cubic Sn2Ba [Fd-3m] by SevenNet-0 (machine-learned potential) => energy of formation -0.6 eV per atom
orthorhombic AuPdTi4 [Cmmm] by LAK (remark: doubtful: it includes the strain energy of another functional's geometry) => energy of formation -0.3 eV per atom